DFT results

formula  symmetry  method  heat of formation [eV/atom]
ZrSr3Se5  No. 51  DFT (r2SCAN)  -2.07
ReZrB4  No. 65  DFT (r2SCAN)  -0.60
AlScSiO5  No. 2  DFT (r2SCAN)  -3.34
YGeO3  No. 2  DFT (r2SCAN)  -2.80
PbTcNa2  No. 187  DFT (r2SCAN)  -0.14
BeGeW2Te6  No. 2  r²SCAN+rVV10  -0.14
Sr3NiO4  I-43m  r²SCAN+U  -2.44
Sn3Pb5TiRb2Cs10S4  No. 11  r²SCAN+rVV10  -0.80
Pd5La  No. 191  DFT (r2SCAN)  -0.59
BaCaCl4F16  I-4  r²SCAN+rVV10  -1.68
AlHgSiSb3  No. 156  r²SCAN+rVV10  0.09
Ti3Fe8O16  No. 9  r²SCAN+U  -2.12
NbLaO  No. 129  DFT (r2SCAN)  -1.61
Cr2Se2S  No. 15  r²SCAN+rVV10  -0.89
HgCeRbO3  No. 38  DFT (r2SCAN)  -2.29
CrNiO3  No. 148  DFT (r2SCAN)  -1.78